1. Ag2V2O3Se3 (space group No. 146), at 4 GPa: PBE magnetic moment 0.23 μB/atom
2. SrAgMnAs2 (space group I-4m2): PBEsol magnetic moment 0.79 μB/atom
3. TiMn3O6 (space group No. 146): vdW-DF-cx magnetic moment 0.30 μB/atom
4. Na13AgNi2O9 (space group No. 143): PBE+U magnetic moment 0.16 μB/atom
5. HfV (space group No. 65), on the lattice of TaV: PBE (remark: doubtful) magnetic moment 0.24 μB/atom
6. SrTlMn2F7 (space group No. 74): r2SCAN magnetic moment 0.00 μB/atom
7. D03 Fe3Ga (space group Fm-3m): PBEsol magnetic moment 1.48 μB/atom
8. Fe5Pt2Ni4Ag (space group No. 25), +0.75% shear strain between [010] and [001]: TPSS magnetic moment 1.41 μB/atom
9. MnBr2 (space group No. 12), at 0.5 GPa: PBE magnetic moment 0.00 μB/atom
10. Mn2NiZnAl4 (space group No. 47): r2SCAN magnetic moment 0.70 μB/atom
11. VFeP2S6 (space group No. 5), +2% biaxial strain in the (001) plane: r2SCAN+rVV10 magnetic moment 0.10 μB/atom
12. CrNiO2 (space group No. 156): PBE (remark: doubtful) magnetic moment 1.13 μB/atom
13. MoCoNi2 (space group No. 216): r2SCAN magnetic moment 0.45 μB/atom
14. Ti5Cr2Cu21 (space group No. 164): PBE magnetic moment 0.29 μB/atom
15. Fe3RhCo2 (space group Pmma): LDA magnetic moment 2.19 μB/atom
16. Li2MoNi3O8 (space group No. 186): r2SCAN magnetic moment 0.29 μB/atom
17. MnFeCo3Ni3 (space group No. 99): r2SCAN magnetic moment 1.75 μB/atom
18. NbCo (space group Pm-3m): PBE magnetic moment 0.88 μB/atom
19. Zn2V2Nb2O9 (space group No. 165): r2SCAN magnetic moment 0.00 μB/atom
20. Ba2RuTaO6 (space group P4/mmm): HSE03 magnetic moment 0.11 μB/atom
21. V3As2Se3 (space group No. 189), +3% shear strain between [0001] and [1-100]: LDA (remark: not the ground state) magnetic moment 0.38 μB/atom
22. NaFeO2 (space group No. 166), +1.6% uniaxial strain along [0001]: HSE03 (remark: doubtful: the run may have ended in a false, metastable or unconverged electronic or spin state) magnetic moment 0.25 μB/atom
23. Gd2O2Te (space group No. 139): r2SCAN magnetic moment 2.80 μB/atom
24. Bi2FeAlO6 (space group No. 146), +1.5% biaxial strain in the (0001) plane, other dimensions held: PBE magnetic moment 0.50 μB/atom
25. filled skutterudite EuRu4P12: HSE06 magnetic moment 0.40 μB/atom [measured: saturation moment per atom 0.253 μB (filled skutterudite, 5 K, at 5 T, only about 60% of Eu orders, impurity phases suspected)]
26. ilmenite-type SnMnO3: PBEsol+U magnetic moment 0.00 μB/atom
27. PdNi2 (space group Immm), +1.5% uniaxial strain along [001], other dimensions held: PBE magnetic moment 0.60 μB/atom
28. WVO4 (space group No. 65): PBE magnetic moment 0.36 μB/atom
29. Ca3ZnMnO6 (space group R-3c): PBE+U magnetic moment 0.00 μB/atom
30. WVSeTe3 (space group No. 156), +2.4% biaxial strain in the (0001) plane: optB88-vdW magnetic moment 0.16 μB/atom
31. CdCl2-type NiI2 (space group R-3m): PBE (remark: not the ground state) magnetic moment 0.67 μB/atom
32. FeNiB2 (space group No. 119), +1.2% biaxial strain in the (100) plane: vdW-DF-C09 magnetic moment 0.27 μB/atom